First-principles data

crystal, space group, theory, result
Fr₂CuCl₅, #123, HSE06, DOS near EF (about ±0.2 eV) 0.312 states/eV per atom; spin polarisation in the vicinity of the Fermi level 65.27 %; highest spin magnetic moment among all atomic sites 0.556 Bohr magnetons
SrCuGe3, I4mm, rSCAN, mean atomic volume 19.9 Å3/atom